Computed values

Crystal; Space group; Method; Average distance from the Hg site to its 6 nearest neighbors [Å]
Hg₅PbSe₆; C2/m; DFT-PBEsol; 2.858
HgPb₂S₆Sn₃; C2/m; DFT-PBEsol; 2.834
HgSe₆Sn₅; C2/m; DFT-r2SCAN; 3.007
HgPb₂SeSn₃Te₅; Cm; DFT-r2SCAN; 3.203
HgPb2SnTe4; P2/m; DFT-r2SCAN; 3.129
ordered Hg₀.₈Cd₀.₂Se₀.₁S₀.₅Te₀.₄; Cm; DFT-PBEsol; 3.049
SnHg5Se3TeS2; Cm; DFT-PBEsol; 2.873
HgMoO₄; P2/c; DFT-HSE06; 2.410